Relaxed structures from a DFT study of N on O's site next to a vacancy of In in InGaZnO4 (P2/m); Ga and Zn ordered in rows, on the In site with 6 O at a mean 2.19 Å and the O site with 1 Ga and 3 In at a mean 2.15 Å

They can include metastable forms, forms that only their symmetry keeps from distorting, and reference structures, such as a clean host or a free molecule. Many lattices were held, and may come from another functional. Learned potentials proposed many of the starting structures, and made any amorphous part.

A supercell with the defect (24 Ga, 23 In, 1 N, 95 O and 24 Zn atoms, charge +1, net moment 1 μB), relaxed in HSE06:
167
Lattice="-6.6269 -7.6318 8.5523 -6.6422 7.5823 -8.6074 -3.3892 -9.5682 -8.6349" pbc="T T T"
O -9.995 -1.949 -14.919
Ga -8.371 -2.925 -14.759
O -13.375 -5.823 -12.775
O -6.69 -5.747 -12.793
O -8.35 -2.893 -12.81
O -9.975 -5.659 -12.681
O -11.701 -2.906 -12.699
O -8.313 2.84 -12.725
In -8.351 0.892 -11.813
In -11.683 -4.835 -11.706
In -8.329 -4.777 -11.663
In -10.021 -1.968 -11.713
O -11.635 -6.916 -10.871
O -6.686 -3.829 -10.687
O -8.365 -0.98 -10.718
O -8.335 -6.726 -10.601
O -10.016 -3.856 -10.574
Ga -6.643 1.878 -8.868
Zn -11.645 -6.785 -8.798
Zn -8.366 -1.028 -8.768
Ga -8.368 -6.747 -8.655
Zn -5.046 -6.69 -8.679
Zn -13.314 -3.894 -8.676
Zn -6.701 -3.851 -8.716
Zn -10.07 -9.651 -8.579
Ga -13.378 -9.624 -8.647
Ga -6.708 -9.581 -8.623
Ga -10.016 -3.891 -8.628
Ga -5.055 -0.96 -8.583
Ga -8.333 4.674 -8.579
O -8.385 -4.863 -8.467
O -13.377 -7.689 -8.427
O -9.96 -7.717 -8.445
O -6.749 -7.698 -8.411
O -11.609 -4.867 -8.401
O -10.048 -1.994 -8.443
O -6.659 -1.901 -8.294
O -8.196 0.993 -8.307
O -6.739 3.625 -8.256
O -5.022 -4.752 -8.246
O -10.031 -3.919 -6.554
O -13.377 -9.636 -6.505
O -6.845 -9.646 -6.549
O -15.044 -6.769 -6.483
O -8.413 -6.751 -6.508
O -11.7 -1.022 -6.516
O -9.893 -9.59 -6.425
O -11.555 -6.727 -6.383
O -13.218 -3.846 -6.412
O -3.438 -3.822 -6.412
O -5.078 -1 -6.43
O -8.31 -0.94 -6.359
Ga -8.292 0.901 -6.397
O -8.361 4.676 -6.396
O -5.001 -6.651 -6.323
O -4.951 4.747 -6.282
Zn -13.303 -7.689 -6.17
Ga -3.391 -7.65 -6.161
Ga -11.613 -4.838 -6.185
O -6.647 -3.744 -6.25
Ga -6.697 -1.886 -6.221
O -9.851 1.853 -6.198
Zn -11.686 -10.558 -6.093
Zn -5.064 -10.523 -6.085
Ga -9.968 -7.689 -6.142
Zn -6.707 -7.669 -6.084
Zn -8.344 -4.808 -6.053
Ga -5.038 -4.76 -6.11
Zn -10.019 -1.982 -6.031
Zn -3.368 -1.898 -5.973
Zn -6.66 3.748 -6.03
Ga -8.345 -10.534 -5.939
Zn -5 0.902 -5.943
O -6.84 1.733 -5.677
O -11.64 -4.844 -4.269
O -13.302 -1.962 -4.252
O -13.279 -7.678 -4.182
O -9.966 -7.723 -4.226
O -3.394 -7.648 -4.222
O -5.053 -4.769 -4.178
O -10.182 -2.1 -4.16
O -9.957 -13.358 -4.118
O -11.6 -10.483 -4.112
O -8.355 -10.516 -4.098
O -6.68 -7.678 -4.096
O -8.288 -4.821 -4.088
O -6.682 -1.695 -4.122
O -11.565 0.944 -4.068
O -3.306 -1.893 -3.994
O -4.836 0.868 -3.948
N -7.498 -0.695 -3.641
In -13.314 -9.563 -3.158
In -11.623 -6.72 -3.215
In -13.266 -3.842 -3.2
In -6.506 1.948 -3.247
In -11.646 -12.419 -3.145
In -8.328 -6.703 -3.059
In -5.034 -6.694 -3.104
In -3.333 -3.843 -3.093
In -3.233 1.926 -3.052
In -8.364 -12.43 -3.02
In -10.017 -9.554 -2.983
In -6.668 -9.549 -2.991
In -9.951 -3.812 -3.047
In -6.719 -3.849 -2.977
In -11.524 -1.025 -3.045
In -10.066 1.849 -2.884
In -4.82 -0.967 -2.75
O -6.874 -0.168 -2.543
O -11.647 -14.314 -2.11
O -6.69 -11.51 -2.057
O -13.306 -5.776 -2.132
O -10.046 -5.806 -2.092
O -3.338 -5.768 -2.119
O -5.013 -2.971 -2.067
O -11.69 -8.565 -1.967
O -8.357 -8.607 -2.041
O -5 -8.583 -1.953
O -11.712 -2.978 -2.021
O -8.409 -14.294 -1.907
O -10.024 -11.471 -1.939
O -6.645 -5.795 -1.925
O -8.325 -3.157 -1.851
O -1.654 -2.915 -1.901
O -10.139 0.052 -1.856
O -3.118 0.059 -1.915
O -4.959 -0.896 -0.256
Zn -3.361 -5.717 -0.18
Zn -8.341 -8.594 -0.051
Zn -9.99 -5.744 -0.116
Zn -11.639 -2.925 -0.065
Ga -8.384 -14.328 0.029
Ga -10.045 -11.456 0.006
Ga -5.017 -8.598 0.002
Ga -6.653 -5.751 0.016
Ga -8.324 -2.932 -0.017
Zn -4.981 -2.882 -0.05
O -10.084 -9.568 0.145
O -8.429 -12.432 0.206
O -5.014 -6.704 0.198
O -8.356 -1.034 0.191
O -9.986 -15.276 0.288
O -6.627 -9.525 0.256
O -11.78 -6.694 0.258
O -8.282 -6.645 0.316
O -6.668 -3.872 0.265
O -1.722 -1.028 0.263
O -9.94 -3.84 0.366
O -3.288 -3.843 0.357
O -11.597 -0.995 0.35
O -8.272 -8.576 2.23
O -6.667 -5.779 2.154
O -8.337 -2.915 2.174
O -4.887 -2.771 2.234
O -9.932 -5.738 2.298
Ga -6.638 -9.539 2.431
Ga -8.288 -6.681 2.442
Ga -9.947 -3.84 2.442
Zn -8.333 -12.387 2.457
Zn -6.624 -3.83 2.525
Ga -3.301 -3.827 2.53
Zn -4.97 -6.699 2.572
O -8.242 -6.679 4.372
In -8.223 -8.604 5.494
In -6.619 -5.735 5.513
O -6.615 -7.655 6.512
Zn -6.633 -7.649 8.482
